DFT results

Co₁₂Y₂P₇ (space group P-6, #174) was studied in DFT (PBEsol), where its density of states within about 0.4 eV of the Fermi energy equals 0.701 states/eV per atom, its degree of spin polarisation around EF equals -7.56 % and its largest local spin magnetic moment μ_spin equals 0.703 μB. The point defect Fe_Ga in hexagonal GaInO₃ (space group P6₃/mmc, #194) (1/6 substitution) was studied in r2SCAN meta-GGA, where its net spin magnetic moment per cell equals 4.998 μB and its largest local spin magnetic moment μ_spin equals 4.077 μB.